With PBEsol, we obtain for Mg2Sn3S5 (R-3m) an elastic stiffness c33 of 107.2 GPa, an elastic stiffness c44 of 47.61 GPa, a VRH Poisson's ratio of 0.286, a longitudinal wave speed cL in a polycrystal of 4.948 km/s, a transverse acoustic velocity vT in polycrystalline form of 2.707 km/s and a Debye characteristic temperature from elastic data of 324.2 K.

With PBEsol, we obtain for TaVPd2Si4 (P4/mmm) an elastic stiffness c33 of 231.4 GPa, an elastic stiffness c44 of 48.86 GPa and a VRH Poisson's ratio of 0.422.

Calculations on LiReO4 (I-4) with PBEsol yield an elastic stiffness c33 of 19.65 GPa, an elastic stiffness c44 of 7.88 GPa, a VRH Poisson's ratio of 0.325, a longitudinal wave speed cL in a polycrystal of 2.751 km/s, a transverse acoustic velocity vT in polycrystalline form of 1.400 km/s and a Debye characteristic temperature from elastic data of 159.1 K.

Calculations on Ti2VC3 (P-3m1) with HSE06 yield an elastic stiffness c33 of 598.5 GPa, an elastic stiffness c44 of 228.0 GPa, a VRH Poisson's ratio of 0.197, a longitudinal wave speed cL in a polycrystal of 10.64 km/s, a transverse acoustic velocity vT in polycrystalline form of 6.539 km/s and a Debye characteristic temperature from elastic data of 1015 K.